Computed values

Task: estimate the DLPNO-CCSD(T)/CBS//B3LYP-D4 plus ωB97M-V/SMD solvation result for the solution-phase reaction H2O2 + Ti(OH)3(NH2) → NH3 + Ti(OH)3(OOH) (solvent: water) (1 M undissociated species in pure water, implicit solvent only) (remark: checked against only a few measurements).
Answer: Gibbs free energy of reaction at 25 °C 12.2 kJ mol⁻¹

Task: estimate the r2SCAN-D4/SMD//B3LYP-D4 result for the solution-phase reaction HF + GeH(GeH3)2(SiH3) → GeF(GeH3)2(SiH3) + H2 (solvent: water) (1 M undissociated species in pure water, implicit solvent only) (remark: checked against only a few measurements; the continuum hydrates HF too weakly).
Answer: Gibbs free energy of reaction at 25 °C -26.2 kJ mol⁻¹